First-principles data

| formula | symmetry | case | functional | remark | result |
|---|---|---|---|---|---|
| H₂O₂* dissociation to OOH* and H* on the Rh(111) surface with 1.9 preadsorbed EtCp ligands per nm² | - | cell cross-section 1.57 nm^2 | harmonic transition-state theory on optB88-vdW//rev-vdW-DF2 | the same calculation in rev-vdW-DF2 missed its lab check on clean surfaces' barriers; any barrier to entering the layer is left out; may be too fast, as any rise to the separated fragments isn't counted; a reactant or product has no intact minimum | log10(sr) at 300 °C, with sr the reactive sticking coefficient without blocking by the layer -0.3 |
| a single Bi adatom at an A step (with a square microfacet) of Zn(0001) | - | - | PBEsol | the same calculation in r2SCAN+rVV10 missed its lab check on metal adatoms | E_ads(step foot) relative to the gas-phase atom (negative = exothermic) -3.372 eV |
| pristine TiN(100) | - | C atom (bonded to 3 H and N) of intact adsorbed MeNH2, θ = 0.86 nm⁻² | PBEsol ΔSCF on r2SCAN+rVV10 geometries | its lab check passed, but had no case like this | C 1s binding energy (referenced to the Fermi level, calibrated to one measured line) 287.08 eV |
| 2H-WSe2 | P63/mmc | Ti on W's site, net spin 0 μB at charge 0 and 1 μB at charge -1 | DD-r2SCAN | the spin is unsure; from an extrapolated curve; such barriers missed their lab check, and real ones can be far lower | classical activation energy for hole capture at charge -1, from the CC diagram 0.92 eV |
| atomic N adsorbed on Ir(111) precovered with 7.8 CO per nm² | - | 1.03 nm² cell | rev-vdW-DF2 | this method missed its lab check on clean surfaces | formation energy ΔEf with respect to gaseous NH₃ and H₂ 0.88 eV; adsorption energy difference from the bare surface (positive if weaker) 0.39 eV |
| amorphous mixed oxide of indium, gallium and zinc in the atomic proportions 1:1:4 | - | In atom (bonded to 5 O; 3.89 Å from the defect) at an O vacancy holding one H (charge -1; as H on metal; the missing O was bonded to 1 Ga and 2 Zn; nearest metals Ga at 1.6 Å, Zn at 1.7 Å, Zn at 2.3 Å, Zn at 3.1 Å and Zn at 3.2 Å) | HSE06 on r2SCAN geometries | such values missed their lab check, which had only other elements; a learned potential made the glass; metals trap two of the electrons, and in HSE06 such forms are almost never as stable as charge +1 | C_Q (e²qQ/h) of ¹¹⁵In 219 MHz |
| baddeleyite-type HfO₂ | - | Nb–N complex (Nb_Hf–Nᵢ), charge +1, spin 1/2, about C1 symmetry, nucleus: O with 3 Hf at 2.05 to 2.08 Å and 1 O at 2.36 Å, 3.17 Å from the atom with the most spin | HSE06 | this charge is never the stable one | integrated p spin density inside the atomic PAW sphere 0.029 electrons |
| bare GaSb(110) | - | reaction GeH4(g) → GeH3* + H* (dissociative adsorption; GeH3 goes to the Ga atom and H to the Sb atom) at two bonded surface atoms (bare Ga and bare Sb), periodic surface cell, 1.58 nm² | r2SCAN+rVV10 | - | TS distance between the Ge and Ga atoms that become bonded 2.61 Å; TS distance between the H and Sb atoms that become bonded 2.09 Å; R(Ge-H) in the transition-state geometry, bond broken 1.99 Å; lower bound on the imaginary frequency of the transition state 607 1/cm |